Computed values

Q: What does DFT (r2SCAN) give for Ni10MnV4 (Immm, orthorhombic)?
A: The heat of formation is -0.2 eV per atom.